r²SCAN molecular dynamics predicts that the recoil ejection of AlCl from the surface of initially clean α-Al2O3(0001) after substitution of O by 2 Cl (5.1 nm⁻²) (kick along the outward normal to the group fragment of 1 Al and 1 Cl as a whole with ligands that it shared with its neighbours, which has 2 Al-O, 2 Al-Cl and 1 Cl-Al bonds to the surface and whose Al lies 4.32 Å below the highest atom, 1.37 nm² cell at 0 K, one trajectory after a recoil of 9.972 eV, the departing fragment being the kicked atoms with any ligands that hung on them, less any that have broken away) (remark: may be off, as the trajectory didn't conserve energy well) has a spin moment integrated in the departing fragment's atomic spheres at 172.34 fs of 0.00 μ_B, a spin moment integrated in the departing fragment's atomic spheres at 583.57 fs of 0.00 μ_B, a spin moment integrated in the departing fragment's atomic spheres at 643.56 fs of 0.00 μ_B and a spin moment integrated in the departing fragment's atomic spheres at 709.56 fs of 0.00 μ_B. r²SCAN molecular dynamics predicts that the recoil ejection of Hf from the surface of fluorine-modified reconstructed m-HfO2(001), with O replaced by 2 F (0.9 per 100 Å²) (kick along the outward normal to the Hf atom, which has 5 Hf-O and 1 Hf-F bonds to the surface and lies 1.20 Å below the highest atom, 1.06 nm² cell at 0 K, one trajectory after a recoil of 18.36 eV, the departing fragment being the kicked atoms with any ligands that hung on them, less any that have broken away) has a spin moment integrated in the departing fragment's atomic spheres at 115.26 fs of 0.00 μ_B, a spin moment integrated in the departing fragment's atomic spheres at 145.26 fs of 0.00 μ_B, a spin moment integrated in the departing fragment's atomic spheres at 180.13 fs of 0.00 μ_B and a spin moment integrated in the departing fragment's atomic spheres at 219.9 fs of 0.02 μ_B.